Computed values

crystal & symmetry & case & theory & remark & result & experiment \\
\hline
SiCN2 & Pmn21 & - & PBEsol & - & mean electron mass 0.63 electron masses & - \\
InAl2As3 & Imm2 & -1.2% biaxial strain in the (001) plane & mBJ & - & computed band gap 1.95 eV & - \\
Cu3AuI4 & P-43m, cubic & - & PBEsol & - & bulk modulus 48 GPa & - \\
GaAl3SbAs3 & R3m, rhombohedral & -2.4% uniaxial strain along [1-100] & PBEsol & - & energy relative to the unstrained cell 4.376 meV/atom; uniaxial stress, positive in tension -2.382 GPa & - \\
CsAgCdTe2 & I-4m2, tetragonal & - & PBEsol & - & energy of formation -0.58 eV per atom & - \\
Li2ZrCl6 & R-3, rhombohedral & - & r2SCAN+D3(BJ)-ATM & - & hole mass (harmonic mean over directions) 1.612 m_e & - \\
Ta5Co & Cmmm & - & HSE06 & - & net moment 0.12 μB per atom & - \\
B19 TiAu & Pmma, orthorhombic & +1.5% biaxial strain in the (001) plane, other dimensions held & r2SCAN & - & mean distance to the nearest neighbour 2.867 Å; shortest distance from Au to its first shell of neighbours 2.867 Å; longest distance from Au to its first shell of neighbours 3.006 Å & - \\
BaSrAg2P2 & P-3m1, trigonal & - & PBEsol & - & bulk modulus 61 GPa & - \\
AlB2-type TiB2 & P6/mmm & - & r2SCAN & - & lattice constant a 3.025 Å; lattice constant c 3.223 Å; density 4.519 g/cm³; mean distance to the nearest neighbour 1.956 Å; mean distance from Ti to its 12 nearest neighbours 2.376 Å & a = 3.03, c = 3.22 Å (hexagonal), density 4.5 g/cm³ (hexagonal, hP3) \\
RbK4AuSb2 & R-3m, rhombohedral & - & vdW-DF3-opt1 & - & volume 35.7 Å³ per atom & - \\
TiAuAl & F-43m & - & r2SCAN & - & hole mass (harmonic mean over directions) 1.625 m_e; shear modulus (Hill average) 61.26 GPa; Young's modulus (Hill average) 159.0 GPa; elastic constant C11 189.2 GPa; elastic constant C12 102.2 GPa & - \\
wurtzite MgTe & - & -2% uniaxial strain along [11-20] & HSE06 & - & computed band gap 3.26 eV & unstrained MgTe (β, wurtzite, P63mc): band gap 3.49 eV (direct) \\
V3B4 & Immm, orthorhombic & - & RPA@r2SCAN & - & energy of formation -0.80 eV per atom & formation enthalpy -486.6 kJ/mol (298 K) \\
Ba2Se2S & P-1, triclinic & - & PBEsol & - & mean electronic relative permittivity 7.321; long-wavelength refractive index (mean over directions) 2.706 & - \\
KAuO & I4/mmm & - & LDA & doubtful: it includes the strain energy of another functional's geometry & energy of formation -1.00 eV per atom & - \\
Ra4TeSeF4 & Cmmm, orthorhombic & - & PET-MAD-S 1.6 (machine-learned potential) & - & transverse speed of sound in a polycrystal 0.983 km/s; elastic Debye temperature 107.4 K & - \\
RuCuAl4 & P4/mcc, tetragonal & - & r2SCAN & doubtful & bulk modulus 114 GPa & - \\
Ti2ZrNi4Sb4 & I-42m, tetragonal & - & r2SCAN & - & energy of formation -0.66 eV per atom & - \\
Ag2ScSn & P4/mmm, tetragonal & - & PBEsol & - & energy of formation -0.34 eV per atom & - \\
ordered CdSe0.25Te0.75 & Amm2, orthorhombic & - & PET-OMAD-S (machine-learned potential) & - & mean lattice thermal conductivity at 300 K 3.987 W/(m K); mean lattice thermal conductivity at 300 K with a single isotope of each element 4.042 W/(m K) & - \\
BeZn2S3 & Imm2, orthorhombic & - & PBEsol & - & energy of formation -0.89 eV per atom & - \\
CaCu2AgZn2 & P-3m1, trigonal & - & SevenNet-l3i5 (machine-learned potential) & - & lowest optical phonon at the zone centre (negative if imaginary) 65.57 cm⁻¹ & - \\
GaAlB2N4 & R3m, rhombohedral & - & MACE-MPA-0 (machine-learned potential) & - & shear modulus (Hill average) 123.7 GPa; Young's modulus (Hill average) 319.2 GPa; elastic constant C11 426.4 GPa; elastic constant C12 187.0 GPa; elastic constant C13 114.4 GPa; elastic constant C33 603.0 GPa & - \\